DFT results

Q: What does DFT (r2SCAN) give for LaNi12 intermetallic (space group I4/mmm, #139)?
A: The formation energy from the elements is -0.05 eV per atom.

Task: estimate the r2SCAN+rVV10 result for Ge1 Sb1 Se1 (space group P-3m1, #164).
Answer: volume 27.8 Å³ per atom

Q: What does DFT (r2SCAN) give for YGe2Si6O (space group R-3m)?
A: The D_calc is 3.54 g cm⁻³, the energy above the convex hull of competing phases is 7 meV/atom and the atomization energy per atom is 4.98 eV per atom.

Task: estimate the DFT (r2SCAN) result for Ge1 Si2 Sn1 (space group Pna2_1, #33).
Answer: net magnetization 0.00 Bohr magnetons per atom

Q: What does full matrix elements in PBEsol, on HSE06's bands give for sulvanite-type Cu3TaSe4 (space group P-43m) (carriers: holes)?
A: The hole mobility μ_h (full matrix elements) is 160 cm2/V·s.

Task: estimate the DFT (r2SCAN) result for a (110)-oriented surface of La3Sc2Al3O12 (lanthanum scandium aluminum oxide) (space group Ia-3d, #230).
Answer: surface energy per unit area 2.15 J/m²

Q: What does r2SCAN+rVV10 give for SrPb4Se5 (strontium lead selenide) (space group I4/mmm, #139)?
A: The net magnetization is 0.00 Bohr magnetons per atom.

Task: estimate the DFT (r2SCAN) result for In3S4 (indium sulfide) (space group Fd-3m, #227).
Answer: D_calc 4.66 g cm⁻³, atomization energy per atom 3.39 eV per atom and total DOS at the Fermi energy 0.319 per eV per atom